orthorhombic ordered TaGa₀.₇₅Al₀.₂₅ (Pmm2)
functional: HSE06 hybrid DFT
average DOS within approximately ±0.2 eV of the Fermi level: 0.195 states/eV per atom
shear modulus (VRH average): 75.13 GPa
polycrystalline Young's modulus (Hill): 197.8 GPa
Poisson's ratio (Hill): 0.317
longitudinal acoustic velocity (polycrystalline average): 4.783 km/s
transverse sound velocity vt of the polycrystalline aggregate: 2.477 km/s